When PdCrSnO6 (P42nm) (at 300 K) is calculated with r2SCAN meta-GGA, the phonon frequency below which 50% of the heat is carried is 90 cm-1 and the phonon frequency below which 90% of the heat is carried is 193 cm-1.